{"compound": "Fe₂CoPt intermetallic", "space_group": "#139", "method": "EAM (force field)", "remark": "without LO-TO splitting", "highest zone-center phonon [cm⁻¹]": 268}
{"compound": "C₁₀H₄N₂S₂", "space_group": "#2", "system": "under 4 GPa", "method": "PET-OMAD-S+D3(BJ) (machine-learned potential)", "remark": "without LO-TO splitting", "highest zone-center phonon [cm⁻¹]": 3148}
{"compound": "TaTi2", "space_group": "Fd-3m", "method": "PET-OMat-S (machine-learned potential)", "remark": "without LO-TO splitting", "highest zone-center phonon [cm⁻¹]": 355}
{"compound": "ordered Hg₀.₇₅Zn₀.₂₅S₀.₂₅Te₀.₇₅", "space_group": "#160", "method": "SevenNet-0 (machine-learned potential)", "remark": "without LO-TO splitting", "highest zone-center phonon [cm⁻¹]": 255}
{"compound": "BaCu2S2", "space_group": "I4/mmm", "system": "+1.5% uniaxial strain along [110]", "method": "PET-MAD-S 1.6 (machine-learned potential)", "remark": "without LO-TO splitting", "highest zone-center phonon [cm⁻¹]": 295}
{"compound": "HgAt₂", "space_group": "#122", "method": "HISS", "remark": "without LO-TO splitting", "highest zone-center phonon [cm⁻¹]": 107}
{"compound": "C₁₈H₁₈Br₂N₂O₂", "space_group": "#2", "system": "under 2 GPa", "method": "HSE06+D3(BJ)", "remark": "without LO-TO splitting", "highest zone-center phonon [cm⁻¹]": 3446}
{"compound": "Sc₂SSe₂", "space_group": "#160", "method": "SevenNet-l3i5+D3(BJ) (machine-learned potential)", "remark": "without LO-TO splitting", "highest zone-center phonon [cm⁻¹]": 321}
{"compound": "ordered Cd₀.₇₅Zn₀.₂₅S₀.₅Te₀.₅", "space_group": "#156", "method": "Stillinger-Weber (force field)", "remark": "without LO-TO splitting", "highest zone-center phonon [cm⁻¹]": 409}
{"compound": "Pd₂Ge₃ (palladium germanide)", "space_group": "#194", "method": "HSE06", "remark": "without LO-TO splitting", "highest zone-center phonon [cm⁻¹]": 225}
{"compound": "Co₂CuIn intermetallic", "space_group": "#123", "method": "MACE-MPA-0 (machine-learned potential)", "remark": "doubtful: it relaxed to a cell whose proportions differ from the given one's by over 8%; without LO-TO splitting", "highest zone-center phonon [cm⁻¹]": 219}
{"compound": "Ni₃ZnAl₂ intermetallic", "space_group": "#123", "method": "PET-OMat-S (machine-learned potential)", "remark": "without LO-TO splitting", "highest zone-center phonon [cm⁻¹]": 335}
{"compound": "ZrS₂ (zirconium sulfide)", "system": "2D form, using the SnS₂ cell parameters", "method": "CHGNet 0.3.0 (machine-learned potential)", "remark": "without LO-TO splitting", "highest zone-center phonon [cm⁻¹]": 301}
{"compound": "rocksalt YSe", "method": "LDA", "remark": "without LO-TO splitting", "highest zone-center phonon [cm⁻¹]": 220}
{"compound": "Au₆InSn intermetallic", "space_group": "#65", "method": "PBEsol", "remark": "without LO-TO splitting", "highest zone-center phonon [cm⁻¹]": 155}
{"compound": "La₄RuZn₃ intermetallic", "space_group": "#25", "method": "SevenNet-l3i5 (machine-learned potential)", "remark": "without LO-TO splitting", "highest zone-center phonon [cm⁻¹]": 152}
{"compound": "ordered HgSe₀.₈Te₀.₂", "space_group": "#160", "method": "PET-MAD-S 1.6 (machine-learned potential)", "remark": "without LO-TO splitting", "highest zone-center phonon [cm⁻¹]": 173}
{"compound": "CdPb₃S₃Se", "space_group": "#160", "method": "SevenNet-l3i5 (machine-learned potential)", "remark": "without LO-TO splitting", "highest zone-center phonon [cm⁻¹]": 233}
{"compound": "Nb₂Co₂GaBi intermetallic", "space_group": "#122", "method": "HSE12s", "remark": "without LO-TO splitting", "highest zone-center phonon [cm⁻¹]": 291}
{"compound": "CuGaTi₂S₆ (copper gallium titanium sulfide)", "space_group": "#146", "method": "MACE-MPA-0 (machine-learned potential)", "remark": "without LO-TO splitting", "highest zone-center phonon [cm⁻¹]": 341}
{"compound": "ZrCu₄Ga intermetallic", "space_group": "#216", "method": "HSE12", "remark": "without LO-TO splitting", "highest zone-center phonon [cm⁻¹]": 325}
{"compound": "Pt₃Cu₄ intermetallic", "space_group": "#160", "method": "PET-OMat-S (machine-learned potential)", "remark": "without LO-TO splitting", "highest zone-center phonon [cm⁻¹]": 248}
{"compound": "CrRu8", "space_group": "I4/mmm", "method": "GFN1-xTB (tight binding)", "remark": "without LO-TO splitting", "highest zone-center phonon [cm⁻¹]": 226}
{"compound": "Ba₃Al₂O₆ (barium aluminum oxide)", "space_group": "#139", "method": "MACE-MPA-0 (machine-learned potential)", "remark": "without LO-TO splitting", "highest zone-center phonon [cm⁻¹]": 674}